Calculated properties

potassium hexafluorotantalate (KTaF$_{6}$) (Fm$\bar{3}$m) by LDA => average high-frequency dielectric constant 1.738, orientationally averaged refractive index in the long-wavelength limit 1.319, n$_{e}$ − n$_{o}$ 0.000
Zr-Cu-Ni-Ga compound ZrCu$_{2}$Ni$_{2}$Ga (Imm2) by r2SCAN => minimum optical phonon frequency ω$_{min}$ at the Γ point (imaginary modes negative) 74.15 1/cm
strontium gold bismuth oxide Sr$_{2}$AuBiO$_{6}$ (C2/m) by PBEsol => minimum optical phonon frequency ω$_{min}$ at the Γ point (imaginary modes negative) 71.99 1/cm, average high-frequency dielectric constant 5.512, orientationally averaged refractive index in the long-wavelength limit 2.348
Hf5Si (R32), on the lattice of Ti5Si by HSE06 (remark: without LO-TO splitting) => highest Γ-point phonon frequency 445 1/cm
In2B4As3N3 (P3m1) by r2SCAN (remark: without LO-TO splitting) => highest Γ-point phonon frequency 1058 1/cm
molybdenum iron gallium nitride MoFe$_{2}$GaN (P4/mmm) by PBEsol => E$_{f}$ -0.30 eV atom⁻¹
Rb$_{4}$ClBr$_{3}$ (Pm$\bar{3}$m), uniaxial strain ∥ [110]: -2.4% by r2SCAN (remark: without LO-TO splitting) => highest Γ-point phonon frequency 103 1/cm
TiMo$_{3}$CN$_{3}$ (P3m1) by AM05 (remark: doubtful: the average over energy may be far from the value at the Fermi level itself, and can even change the other way) => electronic density of states near the Fermi level (within about 0.2 eV) 0.420 states/eV per atom
Cd-Y-Ag compound CdY$_{2}$Ag (P4/mmm), under biaxial strain of -1.2% in the (001) plane by MACE-MPA-0 (machine-learned potential) => strain energy 1.547 meV per atom, ⟨σ$_{∥}$⟩ (tension positive) -0.802 GPa
europium digermanide (EuGe$_{2}$) (I4/mmm) by r2SCAN (remark: without LO-TO splitting) => highest Γ-point phonon frequency 258 1/cm
V-Co-Al compound VCo$_{3}$Al$_{2}$ (P4/mmm) by mBEEF => magnetic moment 0.40 μ_B/atom
Mo-Au-Al compound MoAu$_{6}$Al (P4/mmm) by r2SCAN (remark: not the ground state) => magnetic moment 0.38 μ_B/atom
MgZn$_{4}$SeS$_{2}$Te$_{2}$ (Cm) by HSE06 => calculated density 4.612 g/cm^3, average nearest-neighbor distance ⟨d$_{NN}$⟩ 2.439 Å, unit-cell parameter a 13.64 Å, unit cell dimension b 4.126 Å, lattice parameter c 10.08 Å, conventional unit cell angle β 119.8 deg
Ta-Rh-Zn compound TaRhZn$_{2}$ (P4mm) by PBEsol => volume per atom 14.6 Å3/atom
Zr$_{3}$HfCN$_{3}$ (P4mm) by PBEsol => bulk resistivity at room temperature 15.0 uOhm cm
SrNiCu2 (R-3m) by HSE06 (remark: doubtful: it includes the strain energy of another functional's geometry) => E$_{f}$ 0.00 eV atom⁻¹